Simulation summary

SnWO₅ (I4mm) was studied in PET-OMAD-S (machine-learned potential) (remark: without LO-TO splitting), where its top zone-centre optical mode equals 1008 cm-1.

Within PBEsol+D3, Mg₂Zn₃O₅ (R3m) (-1% uniaxial strain along [0001]) is found to have a cell volume per atom of 12 Å^3/atom.